Simulation summary

V_N near the SiO2/GaN interface on the polar faces of GaN, 1.3 Å inside GaN from its Ga-polar (0001) interface with SiO2 (interface 1), bonded to 4 Ga | HISS (remark: one site in one model; a metastable level in HSE06; the defect moves or rebonds away from this site; includes a wider rearrangement of the stack; not converged with the cell's size; the same calculation in HSE06 missed its lab check) | (+3/+2) charge transition level above the VBM of GaN 2.43 eV | (+2/+1) charge transition level above the VBM of GaN 2.13 eV
interface-adjacent H interstitial in the Al2O3/GaN(0001) heterostructure, 1.3 Å from interface 1 on the GaN side, Ga-polar GaN(0001)/Al2O3, bound to 1 N in the +1 charge state and 1 Ga in the -1 state | HSE06 (remark: one site in one model; its depth differs with its charge; this method missed its lab check) | (+1/-1) charge transition level above the VBM of GaN 2.57 eV | EC − Et (+1/-1, GaN) 0.64 eV | (+1/-1) charge transition level above the VBM of amorphous Al2O3 2.98 eV | energy from the +1/-1 transition level up to the amorphous Al2O3 CBM 2.46 eV
Ga dangling bond (backed by three N) with added Cl near the interface of Al2SiO5 on GaN(0001), depth 0.8 Å in the GaN, Ga-polar (0001) face against Al2SiO5, interface 1 | HSE06 (remark: one site in one model; a metastable level; a lower structure may be missing; the passivant also bonds to other atoms; includes a wider rearrangement of the stack; this method missed its lab check) | (+2/+1) charge transition level above the VBM of GaN 1.08 eV | (+1/0) charge transition level above the VBM of GaN 0.12 eV
interstitial H atom near the interface of Al0.5Ga0.5N strained in-plane to GaN(0001), 2.4 Å into the Al0.5Ga0.5N from interface 1, the Ga face, (0001), of GaN against Al0.5Ga0.5N, bonded to 1 N at charge +1, bonded to 2 Al + 1 Ga at charge -1 | HISS (remark: one site in one model; its depth differs with its charge; the same calculation in HSE06 missed its lab check) | (+1/-1) charge transition level above the VBM of GaN 3.26 eV
N dangling bond (backed by three Ga) near the interface of Si3N4 on the polar faces of GaN, depth 1.1 Å in the GaN, N-polar (000-1) face against Si3N4, interface 2 | HSE06 (remark: one site in one model; this method failed its lab check on Si and SiC) | (0/-1) charge transition level above the VBM of GaN 1.37 eV | EC − Et (0/-1, GaN) 1.84 eV | (0/-1) charge transition level above the VBM of amorphous Si3N4 1.09 eV | energy from the 0/-1 transition level up to the amorphous Si3N4 CBM 3.35 eV
near-interface V_N in a pseudomorphic Al0.25Ga0.75N/GaN(0001) heterostructure, 6.2 Å deep in GaN from interface 2, the N-polar (000-1) face of GaN in contact with Al0.25Ga0.75N, 4-fold Ga coordinated | HSE06 (remark: one site in one model; this method missed its lab check) | (+3/+1) charge transition level above the VBM of GaN 0.47 eV | EC − Et (+3/+1, GaN) 2.74 eV | (+3/+1) charge transition level above the VBM of Al0.25Ga0.75N 0.62 eV | EC − Et (+3/+1, Al0.25Ga0.75N) 3.09 eV | (+1/0) charge transition level above the VBM of GaN 3.12 eV | EC − Et (+1/0, GaN) 0.10 eV